Simulation summary

With r2SCAN+rVV10, we obtain for CsCl-type ErSb an absorptive part of the interband relative permittivity at 3 eV of 14 and an absorptive part of the interband relative permittivity at 5 eV of 7.6.
Calculations on Zr3AgGa3 (C2/m) with r²SCAN yield an absorptive part of the interband relative permittivity at 3 eV of 12 and an absorptive part of the interband relative permittivity at 5 eV of 10.
With r²SCAN, we obtain for orthorhombic La$_{2}$AgZn$_{5}$ (Cmcm) an absorptive part of the interband relative permittivity at 3 eV of 8.7 and an absorptive part of the interband relative permittivity at 5 eV of 6.5.
With r²SCAN, we obtain for Y2MgAg6 (C2/m) an absorptive part of the interband relative permittivity at 0.5 eV of 58, an absorptive part of the interband relative permittivity at 0.75 eV of 44, an absorptive part of the interband relative permittivity at 1 eV of 30, an absorptive part of the interband relative permittivity at 1.25 eV of 19, an absorptive part of the interband relative permittivity at 1.5 eV of 14 and an absorptive part of the interband relative permittivity at 2 eV of 13.
With r²SCAN, we obtain for orthorhombic HfNiZn$_{2}$ (Cmcm) an absorptive part of the interband relative permittivity at 0.5 eV of 77, an absorptive part of the interband relative permittivity at 0.75 eV of 53, an absorptive part of the interband relative permittivity at 1 eV of 34, an absorptive part of the interband relative permittivity at 1.25 eV of 28, an absorptive part of the interband relative permittivity at 1.5 eV of 21 and an absorptive part of the interband relative permittivity at 2 eV of 13.
Calculations on 2H-NbSe2 (P63/mmc) with r2SCAN+rVV10 yield an absorptive part of the interband relative permittivity at 3 eV of 11 and an absorptive part of the interband relative permittivity at 5 eV of 12.
With r2SCAN+rVV10, we obtain for monoclinic Ca$_{2}$GaBiAs (P2$_{1}$/m) an absorptive part of the interband relative permittivity at 0.5 eV of 3.1, an absorptive part of the interband relative permittivity at 0.75 eV of 3.5, an absorptive part of the interband relative permittivity at 1 eV of 2.8, an absorptive part of the interband relative permittivity at 1.25 eV of 6.2, an absorptive part of the interband relative permittivity at 1.5 eV of 10 and an absorptive part of the interband relative permittivity at 2 eV of 11.
Calculations on Ti4SnC2S (P-6m2) with r²SCAN yield an absorptive part of the interband relative permittivity at 0.5 eV of 46, an absorptive part of the interband relative permittivity at 0.75 eV of 42, an absorptive part of the interband relative permittivity at 1 eV of 32, an absorptive part of the interband relative permittivity at 1.25 eV of 26, an absorptive part of the interband relative permittivity at 1.5 eV of 28 and an absorptive part of the interband relative permittivity at 2 eV of 18.
With r²SCAN, we obtain for BaSrCu2As4 (Amm2) an absorptive part of the interband relative permittivity at 0.5 eV of 29, an absorptive part of the interband relative permittivity at 0.75 eV of 13, an absorptive part of the interband relative permittivity at 1 eV of 8.6, an absorptive part of the interband relative permittivity at 1.25 eV of 5.8, an absorptive part of the interband relative permittivity at 1.5 eV of 6.2 and an absorptive part of the interband relative permittivity at 2 eV of 7.1.
Calculations on monoclinic Co$_{3}$Ir$_{2}$ (C2/m) with r²SCAN yield an absorptive part of the interband relative permittivity at 3 eV of 20 and an absorptive part of the interband relative permittivity at 5 eV of 7.0.
Calculations on trigonal Ir$_{2}$In$_{3}$ (P-3m1) with r²SCAN yield an absorptive part of the interband relative permittivity at 0.5 eV of 41, an absorptive part of the interband relative permittivity at 0.75 eV of 28, an absorptive part of the interband relative permittivity at 1 eV of 25, an absorptive part of the interband relative permittivity at 1.25 eV of 20, an absorptive part of the interband relative permittivity at 1.5 eV of 15 and an absorptive part of the interband relative permittivity at 2 eV of 11.
Calculations on rhombohedral CaZn$_{17}$Al (R3m) with r²SCAN yield an absorptive part of the interband relative permittivity at 3 eV of 11 and an absorptive part of the interband relative permittivity at 5 eV of 2.9.
Calculations on orthorhombic Nb$_{13}$Rh$_{3}$ (Amm2) with r²SCAN yield an absorptive part of the interband relative permittivity at 3 eV of 18 and an absorptive part of the interband relative permittivity at 5 eV of 15.
Calculations on orthorhombic La$_{2}$Rh$_{2}$Sn (Immm) with r²SCAN yield an absorptive part of the interband relative permittivity at 3 eV of 18 and an absorptive part of the interband relative permittivity at 5 eV of 8.4.
Calculations on cubic TaFe$_{4}$Ga (F-43m) with r²SCAN yield an absorptive part of the interband relative permittivity at 0.5 eV of 68, an absorptive part of the interband relative permittivity at 0.75 eV of 60, an absorptive part of the interband relative permittivity at 1 eV of 43, an absorptive part of the interband relative permittivity at 1.25 eV of 33, an absorptive part of the interband relative permittivity at 1.5 eV of 36 and an absorptive part of the interband relative permittivity at 2 eV of 22.
With r²SCAN, we obtain for tetragonal Ba$_{2}$PdAu$_{4}$Ga$_{3}$ (P-4m2) an absorptive part of the interband relative permittivity at 0.5 eV of 86, an absorptive part of the interband relative permittivity at 0.75 eV of 47, an absorptive part of the interband relative permittivity at 1 eV of 34, an absorptive part of the interband relative permittivity at 1.25 eV of 22, an absorptive part of the interband relative permittivity at 1.5 eV of 18 and an absorptive part of the interband relative permittivity at 2 eV of 15.